shorted metal-ferroelectric-metal structure of Pca2_1 HfO$_{2}$(001) with Ti-terminated TiN(111) as top and bottom electrodes, 8 cation planes thick, rock-salt TiN strained to fit the film, abrupt single-domain model, polarization counted from cubic fluorite, with 1 O removed for each outermost cation at its top interface, at the bottom electrode | PBEsol on r2SCAN+rVV10 geometries (remark: the same calculation in r2SCAN+rVV10 missed its lab check; electrons in the film probably pin an interface's barrier; includes any change in the interface's bonding) | change in electron barrier height on polarisation reversal (pointing away from the electrode minus towards it) -0.27 eV
prereaction complex for gas-phase formation of Nb(CH$_{3}$O)$_{4}$(HCOO) and CH$_{3}$OH from Nb(CH$_{3}$O)$_{5}$ and HCOOH by protonolysis, spin-zero state | ωB97M-V//ωB97X-D3(BJ) (remark: not checked against measurements) | ΔH(298 K) relative to separated reactants -38.0 kJ/mol
gallium arsenide (F$\bar{4}$3m), germanium on the arsenic sublattice at the As-core Lomer dislocation, Burgers vector 1/2⟨110⟩, line along ⟨110⟩, glide plane (001), core structure: 5/7 ring, one defect per 16.0 Å of line | dielectric-dependent r2SCAN hybrid on r2SCAN geometries (remark: the same calculation in r2SCAN missed its lab check in Si; includes the potential of a charged line, which depends on the cell; the crystal between the cell's cores is strongly sheared) | defect–dislocation binding energy for q = -1, positive for attraction 0.78 eV
diamond cubic silicon (Fd$\bar{3}$m), Pd–H defect pair ($\mathrm{Pd_{Si}}$–$\mathrm{H_{i}}$), global-minimum configuration found for each charge state | HSE06 hybrid DFT | relaxation volume ΔV$_{rel}$ of the 0 charge state 1.0 Å³ | lower bound over defect orientations of the formation energy change per unit tensile biaxial strain in the (001) plane, defect charge 0 -111 meV/% | (dE_f/dε_∥)_max over orientations, (001) biaxial strain, tension positive, q = 0 61 meV/% | dE_f/dε for uniaxial stress ∥ [110] (ε > 0 in tension, q = 0, min. over orientations) -102 meV/% | maximum ∂E$_{form}$/∂ε over orientations, uniaxial tension along [110] with lateral relaxation, charge state 0 69 meV/%